Computed values

Crystal; System; Functional; Remark; Result
α-cristobalite SiO2(101) surface with 4.9 single silanols/nm²; etch step (*O)SiF2(CH3) + HF(g) + H2O(g) → *OH + H2O(g) + SiF3(CH3)(g) (HF breaking the last Si-O back bond, with H2O as the proton's relay), periodic slab with a lateral area of 1.63 nm²; RPBE//r2SCAN+rVV10; not checked against measurements; "co-adsorption energy of the two reactant molecules (negative if bound) -0.85 eV; net energy change from isolated reactants to isolated products -0.34 eV; reaction energy ΔEr (free reactants to adsorbed products, desorption excluded) -0.62 eV; energy change on desorption of both gaseous product molecules 0.28 eV"
Si(100) 2×1 with both atoms of every dimer bearing one H; etch step (*Si)2(*SiH)SiH + H2O(g) + H2O(g) → (*Si)2SiH(OH) + *SiH2 + H2O(g) (H2O breaking the Si-Si dimer bond, with a second H2O as the proton's relay), lateral cell area of 1.18 nm²; HSE06-D3(BJ)//r2SCAN+rVV10; not checked against measurements; co-adsorption energy of both molecules before reaction (negative if bound) -0.59 eV
amorphous Si3N4 with 4.3 NH2 and 4.3 NH per nm²; "etch step (*N)SiF3 + HF(g) + H2O(g) → *NH + H2O(g) + SiF4(g) (HF breaking the last Si-N back bond, with H2O as the proton's relay; once the site has reacted with 2 HF; the site also has a dative bond to *NH2), at the Si that starts bonded to F at 1.61, F at 1.61, F at 1.63, N at 1.72 and N at 2.15 Å, whose 1.72 Å bond breaks, 1.16 nm² cell"; HSE06-D3(BJ)//r2SCAN+rVV10 with a ωB97M-V cluster correction; "not checked against measurements; one patch of a glass that a learned potential made; one site of one small amorphous model; the surface is metastable, as it has a lower form"; co-adsorption energy of the two reactant molecules (negative if bound) -1.26 eV
hydrogen-terminated germanium (111) with one Ge-H bond per top-layer atom; etch step (*Ge)SiHF2 + HF(g) + H2O(g) → *GeH + H2O(g) + SiHF3(g) (HF breaking the last Si-Ge back bond, with H2O as the proton's relay), periodic slab with a lateral area of 1.25 nm²; r2SCAN+rVV10; not checked against measurements; co-adsorption energy of the two reactant molecules (negative if bound) -0.86 eV